First-principles data

Compound & Symmetry & Method & Result \\
\hline
HfHTeBr & R3m & r2SCAN + SOC & valence spin splitting 470 meV; conduction spin splitting 83 meV \\
Li$_{2}$SrPbSb$_{2}$ & P-3m1, no. 164 & r2SCAN + SOC & valence spin splitting 0.00 meV; valence spin splitting coefficient α 0.00 eV Å; conduction spin splitting 0.00 meV; conduction spin splitting coefficient α 0.00 eV Å \\